Computed values

intermetallic WPd6Pt [No. 38]; DFT (r2SCAN); formation energy per atom: -0.06 eV atom⁻¹